Computed values

With RPBE ΔSCF on r²SCAN+rVV10 geometries, we obtain for a surface Ni atom (bonded to 5 Si, and to I and Ti of the adsorbate; level with the adsorbate-free surface's top heavy atom) beside intact adsorbed TiI4 on bare NiSi(010), in the setting Pnma, whose b is the shortest axis (coverage 0.89 per nm²) (remark: its lab check passed, but had no case like this; the thin slab distorts; the surface is metastable, as it has a lower form; partly dissociated, with a bond stretched by over 18%; at best metastable, as a reacted form is lower) a Ni 2p3/2 binding energy shift relative to the substrate peak of -0.97 eV.